Computed values

Ba2PbTeO6 (C2/m, no. 12)
functional: TASK
hole mass (harmonic mean over directions): 0.846 m_e

RbBrF2 (R-3m, no. 166)
functional: AM05
hole mass (harmonic mean over directions): 3.087 m_e
elastic constant C11: 17.83 GPa
elastic constant C12: 8.63 GPa
elastic constant C13: 10.33 GPa
elastic constant C33: 21.69 GPa

ordered In0.375Al0.625P0.125As0.875 (R3m, no. 160)
functional: r2SCAN meta-GGA
hole mass (harmonic mean over directions): 0.251 m_e

Na2SiMoN4 (I-4, no. 82), using the Na2GeMoN4 cell parameters
functional: GGA-PBEsol
remark: doubtful
hole mass (harmonic mean over directions): 1.789 m_e